According to harmonic transition-state theory on RPBE//rev-vdW-DF2, the reaction Rh(cyclo[CCH2CH2CHCHCH2CH2CH])* → Rh* + cyclo[CCH2CH2CHCHCH2CH2CH]* on Rh(211) precovered with 15.0 O per nm² (1.07 nm² cell) (remark: the surface itself rearranges; the layer rearranges into a higher form than its reference, and a lower one may exist; the search may have missed a lower arrangement of the layer; a lower path may have been missed; only an estimate, as no saddle converged) has a log10(k_rev/s⁻¹) at 300 °C, per site at unit coverages of 2.3.

According to harmonic transition-state theory on RPBE//rev-vdW-DF2, the surface reaction H2(ad) → 2 H(ad) on Mo(321) with coadsorbed (CH3)3CN (3.0 nm⁻²) (1.67 nm² cell) (remark: the layer has a lower arrangement that the search missed; the layer rearranges into a higher form than its reference, and a lower one may exist; the search may have missed a lower arrangement of the layer) has a log10(k_rev/s⁻¹) at 300 °C, per site at unit coverages of -2.5 and a log10 of the reactive sticking coefficient at 300 °C, neglecting site blocking by the layer of -5.3.

According to harmonic transition-state theory on rev-vdW-DF2, the loss of adsorbed cyclo[CH2CH2CHCHCH2CHCHCH] from adsorbed Ir(cyclo[CH2CH2CHCHCH2CHCHCH])(MeCp), leaving adsorbed Ir(MeCp), on Ir(100) (remark: this method missed its lab check on barriers; close to its periodic image, so may depend on the cell's size; DFT didn't follow the whole path) has a log10(k_rev/s⁻¹) at 300 °C, per site at unit coverages of -4.7.

At the harmonic transition-state theory on r²SCAN+rVV10//rev-vdW-DF2 level, the reaction CH3OH* → CH3* + OH* on Ru(10-15) precovered with 8.9 O per nm² (1.35 nm² cell) (remark: the same calculation in rev-vdW-DF2 missed its lab check on clean surfaces' barriers; the layer rearranges into a higher form than its reference, and a lower one may exist; the search may have missed a lower arrangement of the layer) shows a log10(k_rev/s⁻¹) at 300 °C, per site at unit coverages of -4.3.

According to harmonic transition-state theory on r²SCAN+rVV10//rev-vdW-DF2, the fragmentation of surface-bound SiI3CH3 into surface-bound CH3 and SiI3 on the Si-terminated (021) plane of C49-type TiSi2 (a shortest, b longest) (remark: the same calculation in rev-vdW-DF2 missed its lab check on barriers; the surface itself rearranges; an adsorbate has partly split; a lower path, on which other bonds change too, may exist; only an estimate, as no saddle converged) has a log10(k_rev/s⁻¹) at 300 °C, per site at unit coverages of -3.6.

According to harmonic transition-state theory on RPBE//rev-vdW-DF2, the reaction Cu(P(CH3)3)(Cp)* + H* → Cu(P(CH3)3)* + CpH* on Al/Cu-terminated θ-CuAl2(101) (remark: only an estimate, as no saddle converged) has a log10(k_rev/s⁻¹) at 300 °C, per site at unit coverages of 5.5.